First-principles data

## orthorhombic AuK5O2 (Cmcm, #63)
r2SCAN+rVV10 results
Bader volume averaged over K sites: 23.4 Å^3
Bader volume averaged over Au sites: 52.4 Å^3
Bader volume averaged over O sites: 23.0 Å^3

## monoclinic K2PuSe3 (C2/m, #12)
r2SCAN+rVV10 shifted to the HSE06 gap results
n(589 nm) at 28° from c: 2.63
index of refraction at 589 nm along a principal axis tilted 47° from a: 2.68
real part of the refractive index for E ∥ b at 589 nm: 2.59